Simulation summary

Q: What does DFT (r2SCAN) give for InP (F-43m) ((110)[1-10] shear loading, all other σij = 0)?
A: The ε⊥ (normal to the slip plane) at shear strain γ = 21% is -2.6 %, the ε⊥ (normal to the slip plane) at shear strain γ = 24.5% is -3.5 %, the ε⊥ (normal to the slip plane) at shear strain γ = 28% is -4.5 %, the ε⊥ (normal to the slip plane) at shear strain γ = 31.5% is -5.6 %, the ε⊥ (normal to the slip plane) at shear strain γ = 35% is -6.7 % and the ε⊥ (normal to the slip plane) at shear strain γ = 38.5% is -8.0 %.

Task: estimate the ωB97M-V//ωB97X-D3(BJ) result for the gas-phase dissociation Nb(NtBu)F⁻ → NbF⁻ + NtBu (remark: not checked against measurements; a ground state's spin is unsure).
Answer: ΔE_diss(0 K) 5.49 eV

Task: estimate the transition-state theory on r2SCAN+rVV10 result for the reaction Si-O + H2O → Si-OH + H-O of one molecule with one Si-O bond in amorphous phase of ZrSiO4 (at one 1.64 Å bond between the attacked Si (bonded to 4 O) and the leaving O (bonded to 1 Si and 2 Zr, at 100° and 137° to the bond), selected for its low transition state) (remark: not checked against measurements; a learned potential made the glass; other bonds change too; the search is unsure in glasses with a metal; the highest of 2 saddles; the attacked bond doesn't fully break; no tunnelling or back reaction).
Answer: log10 of the reaction rate per bond in s⁻¹ at 400 °C, in equilibrium with the gas at 1 bar 4.4 and log10 of the reaction rate per bond in s⁻¹ at 900 °C, in equilibrium with the gas at 1 bar 5.0

Task: estimate the transition-state theory on optB88-vdW//r2SCAN+rVV10 (no better than guessing on published processes) result for the initial uptake of HfCl4 after the inhibitor (dimethylamino)trimethylsilane (100 Pa; a full layer wherever it stays) on H-terminated Si(100)-(2×1) (one H per dimer atom) vs. a-SiO2 (4.1 OH/nm²) (gas-phase precursor at a pressure of 10 Pa) (remark: r2SCAN+rVV10 missed its lab check on sticking probabilities; first steps on ideal surfaces, not a film's selectivity; one patch of a glass that a learned potential made; the limits are for a further step that takes 1 s or no time; the slab has a lower form; this approach missed its lab check on selectivity; uptake on SiO2 may be too high).
Answer: lower limit on log10 of the uptake rate on H-terminated Si normalized to that on SiO2 at 150 °C -6.3, lower limit on log10 of the uptake rate on H-terminated Si normalized to that on SiO2 at 250 °C -4.9, upper-bound log10 relative uptake rate on H-passivated Si with respect to SiO2 at 150 °C 0.4 and upper-bound log10 relative uptake rate on H-passivated Si with respect to SiO2 at 250 °C 0.4